Calculated properties

| Crystal | Symmetry | System | Theory | Remark | d_NN(V–O) at q = -4 [Å] | V off-site displacement, q = -4 [Å] |
|---|---|---|---|---|---|---|
| ferroelectric lithium tantalate | R3c, rhombohedral | vanadium-on-Ta substitution | DD-RSH-CAM | this charge state isn't settled | 2.09 | 0.09 |